Within HSE06, InGa6P7 [No. 44] (biaxial ε∥ = +2.4%, (001) plane) is found to have a calculated minimum direct energy gap of 2.092 eV.
Within HSE06, CsLiMgO2 [No. 12] is found to have a calculated minimum direct energy gap of 5.070 eV.
ordered Hg0.5Zn0.5S [No. 160] was studied in r2SCAN, where its calculated minimum direct energy gap equals 0.600 eV.
ordered Sc0.5Al0.5YN2 [No. 166] was studied in HSE12, where its calculated minimum direct energy gap equals 2.716 eV.
Within DD-r2SCANH, Rb3AuBr2 [Immm] (on the lattice of Rb3AuI2) is found to have a calculated minimum direct energy gap of 5.395 eV.
AgAlP2Se5S [No. 1] was studied in GW (G0W0 from PBEsol), where its calculated minimum direct energy gap equals 2.426 eV.
Within mBJ, Sr2Se3 [No. 109] (using the Ba2Se3 cell parameters) is found to have a calculated minimum direct energy gap of 1.325 eV.
Within HSE06, GaAl2P2As [No. 156] (uniaxial [11-20] strain of -1%) is found to have a calculated minimum direct energy gap of 2.525 eV.
Ca2AlTaO6 [R-3] was studied in HSE06, where its calculated minimum direct energy gap equals 5.928 eV.
Within HSE06, LaTlS2 [No. 160] is found to have a calculated minimum direct energy gap of 3.361 eV.
Within evGW@r2SCAN, CaLi2SiSTe3 [No. 8] is found to have a calculated minimum direct energy gap of 2.704 eV.
Within DSH, Rb3Al2GaBi3H3 [No. 146] (uniaxial [1-100] strain of +1%) is found to have a calculated minimum direct energy gap of 1.013 eV.